DFT results

AlInP₂ (space group No. 115), Znᵢ; r²SCAN; Bader charge of the Zn atom in charge state +2 0.69 e; Bader charge of the Zn atom in charge state +1 0.49 e; Bader charge of the Zn atom in charge state 0 -0.05 e
B-Nb₂O₅, Zn_Nb; r²SCAN; Bader charge of the Zn atom in charge state +3 1.44 e; Bader charge of the Zn atom in charge state +2 1.43 e; Bader charge of the Zn atom in charge state +1 1.44 e; Bader charge of the Zn atom in charge state -3 1.45 e